crystal  system  functional  calculated thin-slab energy gap before the reaction step, taking surface states into account [eV]  vacuum-aligned HOMO level of the starting slab [eV]  pre-reaction lowest unoccupied energy level of the slab with respect to vacuum [eV]  calculated electronic gap of the thin product slab (surface states included, no gas-phase products present) [eV]  slab HOMO energy vs. vacuum after reaction, with any gas-phase product removed [eV]  vacuum-referenced energy of the slab's lowest unoccupied state after reaction and desorption of any volatile product [eV]
(101) surface of α-cristobalite SiO2 with a single-silanol density of 4.9 nm⁻²  etch step (*O)2HfF2 + HF(g) + H2O(g) → (*O)HfF3 + *OH + H2O(g) (HF breaking the Hf-O back bond, with H2O as the proton's relay; once the site has reacted with 1 HF; Hf in place of the reacting Si atom; the site also has a dative bond to *OH), 1.63 nm² surface cell  HSE06-D3(BJ)//r2SCAN+rVV10  7.62  -9.23  -1.62  7.55  -9.19  -1.64